DFT results

## GaP (gallium phosphide), r²SCAN-relaxed geometry
r2SCAN with independent particles and G0W0's gap results
electronic permittivity: 8.70
lab value: electronic permittivity = 9.11 (300 K)

## wolframite-type ZnWO4
PBE+D3 results
electronic permittivity: 5.28

## orthorhombic InBr (indium bromide) (Cmcm, #63)
r2SCAN+D3 results
electronic permittivity: 7.31
lab value: electronic permittivity = 6.5

## monoclinic Ba2ZnSi2O7 (C2/c, #15)
hybrid DFT (HSE06) results
electronic permittivity: 2.87

## eulytine (Bi4Si3O12)
DFT-PBE results
electronic permittivity: 4.19

## orthorhombic BaEr2ZnO5 (barium erbium zinc oxide) (Pnma, #62)
r2SCAN+D3 results
electronic permittivity: 4.20

## montebrasite (LiAl(PO4)(OH))
PBE+D3 results
electronic permittivity: 2.78

## ilmenite-type NiTiO3, based on the r²SCAN + U crystal structure
hybrid DFT (HSE06) results
remark: on the structure from r²SCAN+U
electronic permittivity: 5.15

## rock-salt BaO (Fm-3m)
revPBE+D3 results
electronic permittivity: 4.15
lab value: electronic permittivity = 3.9 (from n squared)

## hexagonal BaMnO3 (barium manganese oxide) (P63mc, #186), based on the r²SCAN-rVV10 crystal structure
hybrid DFT (HSE06) results
remark: on the structure from r²SCAN+rVV10
electronic permittivity: 4.57

## GaN (gallium nitride), r²SCAN-relaxed geometry
r2SCAN with independent particles and r2SCAN's gap results
electronic permittivity: 5.37
lab value: electronic permittivity = 5.35 (wurtzite, high-frequency)

## NaBrO3 (P213)
B3LYP results
electronic permittivity: 2.50

## orthorhombic Mg3(BO3)2 (Pnnm, #58)
hybrid DFT (HSE06) results
electronic permittivity: 2.70

## CsCl-type CsI (Pm-3m, #221)
r2SCAN+rVV10 results
electronic permittivity: 3.22
lab value: electronic permittivity = 3.09 (CsCl type)

## tetragonal LiGdF4 (lithium gadolinium fluoride) (I41/a, #88)
revPBE results
electronic permittivity: 2.37

## cubic CaF2 (calcium fluoride) (Fm-3m, #225)
revPBE+D3 results
electronic permittivity: 2.25
lab value: electronic permittivity = 2.04